Computed values

When TaMoN [P4/nmm] is calculated with DFT-LDA (remark: doubtful: it includes the strain energy of another functional's geometry), the energy of formation is -1.0 eV/atom. When a two-dimensional (2D) nanosheet of Te2As2S is calculated with sX-LDA, the computed band gap is 1.1 eV. When CaLaCu2Si2Ge2 [Amm2] (1/1 superlattice) is calculated with HSE, the computed band gap is 0.0 eV. When hexagonal vanadium diboride is calculated with HSE, the computed band gap is 0.0 eV. Measurements on VB2 (P6/mmm) find a band gap of 0 eV (a metal, no gap). We ran GGA-PBEsol on MnPt4Ni3 [I4/mmm] and found that its energy of formation is -0.2 eV/atom. When MnCdSe2 [P-6m2] (2 + 2 superlattice) is calculated with r²SCAN (remark: not the ground state), the volume is 22 Å³/atom. We ran r²SCAN-L on ZrNiAuAl [P-3m1] and found that its density of states within about 0.4 eV of the Fermi level is 0.495 states/eV per atom. When Zn2Cd2SSeTe2 [C2] (1/1 superlattice) is calculated with M11, the computed band gap is 6.2 eV.